Calculated properties

At the DFT-r2SCAN level, Al5Pd6Hf (Immm) shows a lightness (L*) of 77, an a* of 1, a CIELAB b* of 1 and a colour coordinate C* (CIELAB) of 2.

At the DFT-r2SCAN level, Ga3Rh2Ba2 (C2/m) shows a lightness (L*) of 75, an a* of 0.00, a CIELAB b* of 3 and a colour coordinate C* (CIELAB) of 3.

According to DFT-r2SCAN, InZnNb2 (I4/mmm) has a lightness (L*) of 75, an a* of 2, a CIELAB b* of -1 and a colour coordinate C* (CIELAB) of 2.

According to DFT-r2SCAN, Ga2Au5Sr (Immm) has a lightness (L*) of 87, an a* of -3, a CIELAB b* of 5 and a colour coordinate C* (CIELAB) of 6.

At the DFT-r2SCAN level, Pd2Cu2Al3 (R-3m) shows a lightness (L*) of 68, an a* of 26, a CIELAB b* of -4 and a colour coordinate C* (CIELAB) of 26.

According to DFT-r2SCAN, TaZr2Hf3N6 (C2/m) has a lightness (L*) of 95, an a* of -1, a CIELAB b* of 6 and a colour coordinate C* (CIELAB) of 6.

According to DFT-r2SCAN, Ga7Zn3 (C2/m) has a lightness (L*) of 94, an a* of 1, a CIELAB b* of -1 and a colour coordinate C* (CIELAB) of 1.

At the DFT-r2SCAN level, Pt2HfSc (Cmcm) shows a lightness (L*) of 77, an a* of 2, a CIELAB b* of 12 and a colour coordinate C* (CIELAB) of 12.

At the r2SCAN+rVV10 level, SnZn2Ba2As4 (C2/m) shows a lightness (L*) of 70, an a* of 3, a CIELAB b* of -4 and a colour coordinate C* (CIELAB) of 5.

According to DFT-r2SCAN, SnInRh3Se2 (R-3m) has a lightness (L*) of 73, an a* of 3, a CIELAB b* of 4 and a colour coordinate C* (CIELAB) of 6.

According to DFT-r2SCAN, Zn4NiBa (Immm) has a lightness (L*) of 80, an a* of 2, a CIELAB b* of 4 and a colour coordinate C* (CIELAB) of 5.

According to DFT-r2SCAN, Ga3Zn4Sr (P4/mmm) has a lightness (L*) of 77, an a* of 0.00, a CIELAB b* of -1 and a colour coordinate C* (CIELAB) of 1.

At the r2SCAN+U level, Co4MgCu3O12 (Im-3) shows a lightness (L*) of 66, an a* of -5, a CIELAB b* of 2 and a colour coordinate C* (CIELAB) of 5.

According to DFT-r2SCAN, Ga6MnSm2 (Fm-3m) has a lightness (L*) of 79, an a* of 1, a CIELAB b* of 1 and a colour coordinate C* (CIELAB) of 1.

According to DFT-r2SCAN, NiTa4As (I422) has a lightness (L*) of 76, an a* of 2, a CIELAB b* of -2 and a colour coordinate C* (CIELAB) of 2.

At the DFT-r2SCAN level, Tl3Tb5 (P63/mcm) shows a lightness (L*) of 77, an a* of 0.00, a CIELAB b* of 8 and a colour coordinate C* (CIELAB) of 8.

According to DFT-r2SCAN, Cu2SrBSe4 (I-42m) has a lightness (L*) of 48, an a* of 1, a CIELAB b* of -12 and a colour coordinate C* (CIELAB) of 12.

According to DFT-r2SCAN, PtRhZr6 (I4/mmm) has a lightness (L*) of 84, an a* of 1, a CIELAB b* of 8 and a colour coordinate C* (CIELAB) of 8.

At the DFT-r2SCAN level, NiScBC (P4/nmm) shows a lightness (L*) of 75, an a* of 0.00, a CIELAB b* of 2 and a colour coordinate C* (CIELAB) of 2.

According to DFT-r2SCAN, Y2SiSe (I41/amd) has a lightness (L*) of 65, an a* of 0.00, a CIELAB b* of -2 and a colour coordinate C* (CIELAB) of 2.

According to DFT-r2SCAN, Ga2ZnIr2NiHf3 (Amm2) has a lightness (L*) of 76, an a* of 2, a CIELAB b* of 1 and a colour coordinate C* (CIELAB) of 2.

At the DFT-r2SCAN level, GaAg3Sc4 (P4/mmm) shows a lightness (L*) of 72, an a* of 5, a CIELAB b* of 2 and a colour coordinate C* (CIELAB) of 6.

According to DFT-r2SCAN, GaZn11Mg (C2/m) has a lightness (L*) of 93, an a* of 0.00, a CIELAB b* of 0.00 and a colour coordinate C* (CIELAB) of 0.00.

According to DFT-r2SCAN, SnPd3Sb2 (P21/m) has a lightness (L*) of 82, an a* of 1, a CIELAB b* of 5 and a colour coordinate C* (CIELAB) of 5.